Computed values

[HSE06 + SOC] orthorhombic TaFeP (Pnma, #62): intrinsic conductivity per unit relaxation time (σ/τ) at T = 300 K = 92 ×10¹⁸ per Ω m s, intrinsic conductivity per unit relaxation time (σ/τ) at T = 600 K = 92 ×10¹⁸ per Ω m s, intrinsic conductivity per unit relaxation time (σ/τ) at T = 900 K = 93 ×10¹⁸ per Ω m s
[DFT-r2SCAN] LaMg2TaN4 (Pmn21): main Raman peak position = 823 cm^-1, percentage of the total Raman spectral area in the strongest line = 14, Raman efficiency dS/dΩ of the most intense line = 140 ×10⁻⁹ per cm per sr, total Raman scattering efficiency = 1000 ×10⁻⁹ per cm per sr, average electronic dielectric constant = 5.42